Computed values

When rhombohedral CaGe<sub>2</sub>As<sub>2</sub> (R-3m, rhombohedral) is calculated with HSE06+D3, the calculated density is 5.26 g/cm^3 and the ΔE vs. competing phases is 71 meV per atom.
When trigonal GeAt<sub>2</sub> (P-3m1, trigonal) is calculated with r²SCAN+rVV10, the bulk modulus K is 19 GPa.
When the tetragonal cadmium diarsenide(411) surface (I4<sub>1</sub>22, tetragonal) is calculated with r2SCAN meta-GGA, the surface energy γ is 0.55 J m⁻².
When cubic Cr<sub>2</sub>GaTe<sub>4</sub> (Fd-3m, cubic) is calculated with r2SCAN meta-GGA, the formation energy per atom is -0.43 eV atom⁻¹.
We ran Boltzmann transport in two models of scattering (r²SCAN's bands fitted to HSE06's, with spin-orbit coupling) on PbSn3Se4 (P21/m) (temperature: 900, bands: hse06, doping: 19) and found that its two-signed S(900 K) is 0.0 μV K⁻¹.
When monoclinic TiGeSi (C2/c, monoclinic) is calculated with r2SCAN meta-GGA, the calculated density is 5.52 g/cm^3, the ΔE vs. competing phases is 96 meV per atom, the E<sub>coh</sub> is 4.85 eV atom⁻¹ and the N(E<sub>F</sub>) is 0.36 per eV per atom.
We ran r2SCAN meta-GGA on cubic Al<sub>2</sub>NiZr<sub>3</sub>N (Fd-3m, cubic) and found that its bulk modulus K is 162 GPa.
We ran HSE06 hybrid DFT on monoclinic Ir<sub>2</sub>GeSiP<sub>2</sub> (Pm, monoclinic) and found that its magnetic moment per atom is 0.00 μ_B/atom.
When the rhombohedral W<sub>3</sub>Nb(01-12) surface (R-3m, rhombohedral) is calculated with r2SCAN meta-GGA, the surface energy γ is 3.57 J m⁻².
We ran a thermal average over PBEsol's bands (fitted to HSE06's, with spin-orbit coupling) on InAl2Sb3 (P3m1) (carriers: holes) and found that its hole conductivity effective mass (HSE06 bands) is 0.254 m_0.
When rhombohedral Cs<sub>3</sub>Rb<sub>5</sub>S<sub>4</sub>H<sub>4</sub>I<sub>4</sub> (R3m, rhombohedral) is calculated with r²SCAN+rVV10, the pressure dependence of the mean index of refraction d⟨n⟩/dP is 75.52 10⁻³ per GPa, the highest AO figure of merit for longitudinal acoustic waves is 89.00 10⁻¹⁵ s³/kg and the largest Brillouin scattering figure of merit n⁷p²/ρv is 388.6 10⁻⁹ m² s/kg.
We ran r2SCAN meta-GGA on Na7ScSe2 (R-3m) and found that its calculated density is 1.83 g/cm^3, its ΔE vs. competing phases is 52 meV per atom, its E<sub>coh</sub> is 2.38 eV atom⁻¹ and its N(E<sub>F</sub>) is 0.38 per eV per atom.